First-principles data

When a Ba substitutional on Zr in monoclinic zirconia (net spin 2 μB at charge +2 and 1 μB at charge +1) is calculated with DFT (r2SCAN) (remark: the same atoms are lower as another defect; one charge would lose its carrier to a band; such values missed their lab check), the effective vibrational quantum ħΩ at charge +2 along the generalized coordinate Q between charge states +2 and +1 is 27 meV, the reorganisation energy λ for q = +1, starting at the q = +2 equilibrium geometry is 0.98 eV, the mean number of phonons emitted (Huang–Rhys factor) on relaxing in charge state +1 from the charge +2 geometry is 23, the effective vibrational quantum ħΩ at charge +1 along the generalized coordinate Q between charge states +2 and +1 is 36 meV and the luminescence band width at 0 K for capture of an electron by the defect with charge +2 is 0.46 eV.